Formula & Symmetry & Case & Functional & Remark & Result \\
\hline
NdS & Fm-3m & -1.2% uniaxial strain along [001] & PBEsol+U & doubtful: the cell isn't fully relaxed & N(E) within ~0.2 eV of EF 1.014 states/eV per atom; Fermi velocity averaged over the Fermi surface 1.659 10⁵ m/s; spin polarisation in the vicinity of the Fermi level 82.07 %; largest on-site spin moment 3.498 μB; strain energy 302.1 meV/atom; uniaxial stress σ (positive in tension) -10.55 GPa \\
Hf2N2O & Cm & +2.25% shear strain between [010] and [100] & PET-OMAD-S (machine-learned potential) & - & strain energy 2.502 meV/atom; τ 3.106 GPa \\